First-principles data

Within PBEsol+SOC, UCu5 (F-43m) is found to have a near-Fermi-level density of states (DOS, window half-width ≈ 0.4 eV) of 1.285 states/eV per atom.

P substituting for S (site 2 of 5) in Sn3Ge2S5Se5 (P1) (1 in 10) was studied in SCAN+rVV10, where its net spin magnetisation per cell equals 0.989 μ_B and its largest atomic spin magnetic moment equals 0.213 μ_B.

Within Stillinger-Weber (force field), Cd₈Te₃Se₄S (P3m1) is found to have a single-crystal elastic constant C44 of 24.91 GPa, a highest Gamma-point phonon wavenumber of the calculated cell of 339.0 cm-1, a mixing enthalpy with respect to P3m1 Cd₂SeS and P3m1 Cd₂TeSe of 2.849 meV atom⁻¹, a Poisson's ratio (Voigt–Reuss–Hill average) of 0.273, a polycrystalline longitudinal elastic wave velocity v_l of 3.834 km/s and a transverse sound velocity v_t of the polycrystalline aggregate of 2.144 km/s.

A neutral platinum monovacancy (V_Pt) in PtPd₃Al₃Ge (R3) (32-atom supercell, referenced to the pure elements) was studied in GGA-PBEsol, where its formation energy E_f equals 2.22 eV.

Within HSE, a neutral N interstitial in Ta2Nb4CN5 (P-6m2) (48-atom cell, from the pure elements) (remark: doubtful: it includes the strain energy of another functional's geometry) is found to have a formation energy E_f of 2.32 eV.

Within GGA-PBEsol, the Y₃IrO(100) surface (Cmcm) (film 7.3 angstroms in thickness) is found to have a near-Fermi-level density of states (DOS, window half-width ≈ 0.2 eV) of 0.678 states/eV per atom.

A zinc-for-gallium substitution (Zn_Ga) in YPt₄GaAl₂ (R-3m) (1/4 substitution) was studied in HSE, where its near-Fermi-level density of states (DOS, window half-width ≈ 0.4 eV) equals 0.216 states/eV per atom.

Within HSE, the Nb₃Ru₄Cu(100) surface (I4/mmm) (film 6.6 angstroms in thickness) (remark: doubtful: it includes the strain energy of another functional's geometry) is found to have a surface energy of 2.78 J m⁻².

Within r2SCAN+rVV10, a neutral phosphorus monovacancy (V_P) (next to 4 Al) in InAl₂N₂P (Cm) (36-site supercell) is found to have a calculated largest energy gap near the Fermi level of 0.689 eV and a calculated occupied-unoccupied gap of 0.152 eV.

An aluminum-for-mercury substitution (Al_Hg) in MnHgTe₂ (R-3m) (1/7 substitution) was studied in GGA-PBEsol, where its near-Fermi-level density of states (DOS, window half-width ≈ 0.4 eV) equals 0.586 states/eV per atom, its spin polarization near E_F equals -5.13 %, its net spin magnetisation per cell equals 22.31 μ_B and its largest atomic spin magnetic moment equals 3.316 μ_B.

The (311) surface of Pd2Si (Fm-3m) (11.9 Å film) was studied in HSE, where its near-Fermi-level density of states (DOS, window half-width ≈ 0.2 eV) equals 0.250 states/eV per atom.

Within HSE, a (010)-oriented film of TiSiO₄ (thickness ≈ 9 Å, indices referred to the ordered cell, Se substituted for the outermost O) (remark: doubtful: the run may have ended in a false, metastable or unconverged electronic or spin state) is found to have a work function of 5.30 eV.

Within r²SCAN, LaMnRuP₂ (I-4m2) is found to have an a of 3.991 Å and a lattice parameter c of 10.64 Å.

Within LDA, the UIrSi₃(100) surface (I4mm) (film 6.2 angstroms in thickness) is found to have a surface energy of 1.75 J m⁻².

Within optB86b-vdW, the SrPd₄Si₄(100) surface (I4/m) (film 8.3 angstroms in thickness) is found to have a near-Fermi-level density of states (DOS, window half-width ≈ 0.2 eV) of 0.292 states/eV per atom.

A neutral gallium interstitial (Gaᵢ) in Ca₂Zn₇Ga (P-4m2) (30-site supercell) was studied in r²SCAN, where its near-Fermi-level density of states (DOS, window half-width ≈ 0.4 eV) equals 0.371 states/eV per atom.